Computed values

At the DFT (PBEsol) level, KLuS₂ [C2/m] (-1.5% biaxial strain in the (101̄0) plane) shows a length of lattice vector a of 6.830 Å, a cell length b of 3.850 Å and a c of 7.465 Å.